formula & space group & case & method & remark & near-Fermi-level density of states (DOS, window half-width ≈ 0.2 eV) [states/eV per atom] \\
\hline
Ti5Co3Al2 & P4/mmm, #123 & - & DFT-PBEsol & doubtful & 0.949 \\
(100) ZrFeNiSi2 surface & I-4m2, #119 & 3.7 Å film & DFT-HSE06 & - & 0.359 \\